At the ωB97X-D3(BJ) level, the oxidative addition Ni(CO)3(g) + HBr(g) → NiHBr(CO)3(g) shows a first reactant's Hirshfeld charge on nickel of -0.04 e, a length of the reacting Br–H bond in the second reactant of 1.42 Å, a MBO(Br–H) for the reacting bond in the second reactant of 0.99 and a Hirshfeld charge of the bromine atom in the second reactant of -0.10 e.
At the ωB97X-D3(BJ) level, the oxidative addition NiCl2(g) + SiHCl3(g) → NiH(SiCl3)Cl2(g) shows a first reactant's Hirshfeld charge on nickel of 0.41 e, a length of the reacting Si–H bond in the second reactant of 1.47 Å, a MBO(Si–H) for the reacting bond in the second reactant of 0.94 and a Hirshfeld charge of the silicon atom in the second reactant of 0.35 e.